Calculated properties

We ran dielectric-dependent r²SCAN hybrid on r²SCAN geometries on As on N's site at the threading edge (a-type) dislocation in GaN [P63mc] (Burgers vector 1/3⟨11-20⟩, line along [0001], glide plane (1-100), core structure: 8 ring, one defect per 10.4 Å of line) (remark: the same calculation in r2SCAN missed its lab check in Si; the clean core has a lower form, which was corrected for; the core shifts or is rebuilt, so it depends on the defects' spacing) and found that its binding energy to the dislocation in charge state 0 (positive = attractive) is 3.44 eV.
When NaCl-type MgO supercell (16 f.u.) with 1 Li substituting for Mg and 1 F substituting for O (most stable configuration found, fully relaxed, I4mm symmetry, pseudocubic a ≤ b ≤ c) is calculated with PBEsol (remark: not checked against measurements), the lattice parameter a is 4.202 Å, the unit-cell edge length b is 4.215 Å, the c-axis length is 4.215 Å and the volume per formula unit is 18.66 Å^3.
We ran HSE06 on N on Si's site with added H near the interface of SiO2 on Si(001) (model 2) (8.3 Å into the Si from interface 1) (remark: one site in one model; the passivant doesn't stay bonded at the defect; not checked against measurements) and found that its energy gained on binding H from an interstitial site 7.0 Å deep in the Si (positive if bound), with EF at the Si valence-band maximum is 1.15 eV, its energy gained on trapping H from an interstitial site 7.0 Å deep in the Si with EF at Si midgap is 2.09 eV and its BE vs. interstitial H at depth 7.0 Å in Si (EF at Si CB edge, positive = bound) is 1.69 eV.
We ran rev-vdW-DF2 on Ni(iPr-amd) adsorbed on Ni/Si-terminated NiSi(010) (axes b < a < c) (iPr-amd: N,N'-diisopropylacetamidinate) and found that its net Bader charge of the adsorbate is -0.81 e, its work function change upon adsorption at one adsorbate per 1.73 nm² is -1.06 eV and its highest-frequency harmonic mode of the adsorbate is 3131 cm-1.
We ran LDA on r²SCAN+rVV10 geometries on a free-standing (001) slab of polar orthorhombic (Pca21) ZrO2 with 6 cation layers (polar c axis, 2 F⁻ adsorbed on the positive surface and 2 O replaced by F on the negative surface per 27 Å² cell, faces labeled by the as-cut polarization) (remark: not checked against measurements; the film left that phase as it relaxed, and what it became depends on the search; rough, as the bare film leaves this phase) and found that its surface charge-pair formation energy E_f with respect to the clean film (per pair, HF in, H2O out, favorable if negative) is -3.034 eV.
We ran HSE06 on substitutional magnesium (Mg_Hf) near the interface in an amorphous HfO2-on-SiO2 stack, both layers amorphous (0.2 Å deep in the a-SiO2 layer measured from interface 2, bonded to 7 O) (remark: one site in one model; a metastable level; includes a wider rearrangement of the stack; involves a charge at which the stack's own anions bond to each other; not converged with the cell's size; this method missed its lab check; includes rebonding) and found that its ΔQ between the relaxed geometries of charge states 0 and -1 is 21.0 amu^½ Å.
When H_i-O_i in beta-gallium oxide (total magnetization (μB): 1 for q = 0, 0 for q = -1, metastable minimum for q = 0) is calculated with DD-r²SCAN (remark: one charge is never the lowest (negative U); such values missed their lab check), the Eem^vert (e⁻ capture, initial q = 0) is 0.55 eV and the vertical absorption energy for exciting an electron from the defect at charge -1 to the conduction band is 4.76 eV.
When the hydroxylated bixbyite Y2O3(111) surface bearing 3.1 bridging OH/nm², after 2.1 OH/nm² were substituted by Br (1.94 nm² supercell) is calculated with HSE06//r²SCAN+rVV10, the shift of the vacuum level from the unmodified surface, relative to the potential deep in the slab is 1.45 eV.
We ran PBEsol on HSE06 geometries on B on Ga's site next to a vacancy of Ga in zinc-blende GaAs [F-43m] (charge 0, spin 3/2, about Cs symmetry, nucleus: As with 3 Ga at 2.45 to 2.46 Å, 4.33 Å from the atom with the most spin) (remark: the ground state is unsure; not a gapped ground state in this method; rough, as it's sensitive to the k-mesh) and found that its quadrupole coupling constant e²qQ/h of ⁷⁵As is 81.9 MHz.
We ran r²SCAN+rVV10 on the band of the S-H stretch of weakly hydrogen-bonded SH2 bonded to Zn (the highest in wavenumber of 3 such; one mode per cell) at the reacting site before the step S-H* + SiMe3(NMe2) → S-SiMe3* + HNMe2 on H2S/zb-ZnS(110) (one molecule per top-layer Zn, 1/3 dissociated into SH and H) (1.2 nm² surface cell) (remark: rough for a hydrogen-bonded group) and found that its anharmonicity-corrected wavenumber (Morse model) is 2300 cm-1.
We ran PBEsol ΔSCF on HSE06+D3(BJ) geometries on an O atom (bonded to 3 Hf at 2.07 to 2.23 Å; 0.0 Å from the defect's centre; 1.6 Å into the amorphous HfO2 from the interface) at an O dangling bond (backed by three Hf) (charge -1; 1.6 Å into the amorphous HfO2 from the interface) in a stack of amorphous HfO2 on monolayer WS2 (remark: atoms' shifts narrowly missed their lab check; one small model of the interface) and found that its O 1s core-electron binding energy shift (ΔCEBE), zeroed at the interior average of the amorphous HfO2 film without the defect is -1.15 eV, its initial-state component of the O 1s binding-energy shift, referenced to the average peak position inside the pristine a-HfO2 is -0.96 eV and its screening contribution to the O 1s binding-energy shift with respect to the average inside the a-HfO2 without the defect is -0.19 eV.
We ran r²SCAN+rVV10//rev-vdW-DF2 on CH2CH2OH adsorbed on Rh(111) precovered with 1.9 (EtCp) per nm² (1.57 nm² cell) (remark: the same calculation in rev-vdW-DF2 missed its lab check on clean surfaces; the slab's lower magnetic state isn't used; the clean surface's cell may differ in width) and found that its change in adsorption energy relative to the clean surface (positive = weaker binding) is 0.27 eV.